Simulation summary

HSE06 gives chalcopyrite CuGaTe$_{2}$ a theoretical minimum direct band gap of 1.315 eV. Measurements on it find a band gap of 1.23 eV (chalcopyrite).
GW (G₀W₀@r²SCAN) gives Br$_{5}$Cs$_{2}$Li$_{2}$Na [P1, #1] (ε_[100] = +3%, uniaxial) a theoretical minimum direct band gap of 6.769 eV.